DFT results

added Zn atom in a-Ta₅₀C₂₅N₂₅, relaxed from the largest voids, site-averaged by RPBE on r2SCAN geometries (remark: the same calculation in r2SCAN missed its lab check; a learned potential made the glass; single hops understate the barrier to diffusion) => barrier of the easiest single hop 1.41 eV, solution energy at the easiest hop's saddle (against bulk Zn) 2.48 eV
added Pt atom in a-TaC, relaxed from the largest voids, site-averaged by RPBE on r2SCAN geometries (remark: the same calculation in r2SCAN missed its lab check; a learned potential made the glass; the glass settled further at some sites; some hops end in hardly any well; single hops understate the barrier to diffusion) => barrier of the easiest single hop 1.74 eV, solution energy at the easiest hop's saddle (against bulk Pt) 1.24 eV
added Au atom in a-ZrB₂, relaxed from the largest voids, site-averaged by RPBE on r2SCAN geometries (remark: the same calculation in r2SCAN missed its lab check; a learned potential made the glass; some hops end in hardly any well; single hops understate the barrier to diffusion) => barrier of the easiest single hop 2.07 eV, solution energy at the easiest hop's saddle (against bulk Au) 3.01 eV
amorphous Ni₅₀Ta₅₀ with one added V atom, relaxed from the largest voids, site-averaged by r2SCAN meta-GGA (remark: this method missed its lab check; a learned potential made the glass; single hops understate the barrier to diffusion) => barrier of the easiest single hop 1.26 eV
an extra Bi atom in amorphous TiSi, relaxed from the largest voids, mean over sites by r2SCAN meta-GGA (remark: this method missed its lab check; a learned potential made the glass; single hops understate the barrier to diffusion) => barrier of the easiest single hop 1.94 eV, solution energy at the easiest hop's saddle (against bulk Bi) 3.68 eV
added P atom in a-Zr₄₁Si₁₁N₄₈, relaxed from the largest voids, site-averaged by PBEsol on r2SCAN geometries (remark: the same calculation in r2SCAN missed its lab check; a learned potential made the glass; single hops understate the barrier to diffusion) => barrier of the easiest single hop 0.90 eV, solution energy at the easiest hop's saddle (against bulk P) 0.47 eV